Simulation summary

elpasolite Cs₂KGaF₆, +2% uniaxial strain parallel to [001] | DFT-HSE06 | calculated lowest direct band-gap energy E_dir: 8.418 eV | E_strained − E_unstrained: 0.978 meV/atom | uniaxial stress σ (positive in tension): 0.991 GPa
rhombohedral AuNbN₂ (R3̄m) | TM | volume: 13 Å³/atom
rhombohedral V₆AgSe₈ (R3̄) | DFT-PBEsol | ΔH_f: -0.6 eV/atom
rhombohedral RuPt₃GeSi₃ (R3) | DFT (LDA) (remark: doubtful: it includes the strain energy of another functional's geometry) | ΔH_f: -0.4 eV/atom